Simulation summary

Q: What does r2SCAN+rVV10 give for chlorotrimethylsilane adsorbed on amorphous HfO<sub>2</sub> with 6.7 OH per 100 Å² of surface (slab cell with a surface area of 1.19 nm²) (remark: one patch of a glass that a learned potential made)?
A: The difference in cell dipole moment, after minus before adsorption (positive if its positive end points outward) is 0.24 e Å, the adsorption-energy ZPE correction is 0.02 eV and the entropy of adsorption in the harmonic approximation at 250 °C and 1 bar is -157 J/(mol K).

Q: What does r2SCAN+rVV10 give for butanethiol adsorbed on amorphous SiO2 with 4.1 F per nm² (1.45 nm² cell) (remark: one patch of a glass that a learned potential made; the slab has a lower form)?
A: The difference in cell dipole moment, after minus before adsorption (positive if its positive end points outward) is 0.11 e Å, the adsorption-energy ZPE correction is 0.03 eV and the entropy of adsorption in the harmonic approximation at 250 °C and 1 bar is -170 J/(mol K).

Task: estimate the r2SCAN+rVV10 result for tetrakis(dimethylamido)zirconium adsorbed on TiN(111) capped by 1 ML O in the next-layer N positions, with one in three O bearing H (slab cell with a surface area of 0.93 nm²) (remark: a lower, reacted state exists).
Answer: difference in cell dipole moment, after minus before adsorption (positive if its positive end points outward) -0.08 e Å, work-function shift on adsorption 0.14 eV, adsorption-energy ZPE correction 0.02 eV and entropy of adsorption in the harmonic approximation at 250 °C and 1 bar -200 J/(mol K)